Computed values

CuAgB$_{2}$F$_{10}$ (P4) was studied in r2SCAN, where its V/N equals 12 Å3/atom.
BaSr2Te3 (C2/c) was studied in MACE-MPA-0 (machine-learned potential), where its V/N equals 40 Å3/atom.
Ge3C (Imm2) was studied in LDA, where its V/N equals 17 Å3/atom.
TiV5 (C2/m) was studied in PBEsol, where its V/N equals 13 Å3/atom.
Within r2SCAN, Hf$_{3}$Zn$_{2}$In (P4/mmm) is found to have a V/N of 19 Å3/atom.
Within PBEsol, TaWMo$_{2}$Ru$_{2}$Pt$_{2}$ (Cmmm) is found to have a V/N of 15 Å3/atom.
Within MACE-MPA-0+D3(BJ) (machine-learned potential), CdMg4ZnO6 (Cm) is found to have a V/N of 13 Å3/atom.
Within r2SCAN, Ti3Co (C2/m) is found to have a V/N of 15 Å3/atom.